{"compound": "(110) VSn surface", "space_group": "I4/mmm, No. 139", "system": "9.0 Å thick film", "method": "BEEF-vdW", "work function Φ [eV]": 4.5}
{"compound": "Pt2Al", "space_group": "Pnma, No. 62", "method": "mBEEF", "calculated band gap Eg [eV]": 0.0}
{"compound": "Ca2ScPd3", "space_group": "P4/mmm, No. 123", "method": "PET-OMAD-S (machine-learned potential)", "E_f [eV per atom]": -0.7}
{"compound": "RuCo2PtAl4", "space_group": "R-3m, No. 166", "method": "r2SCAN+rVV10", "DOS within ~0.4 eV of EF [states/eV per atom]": 0.412}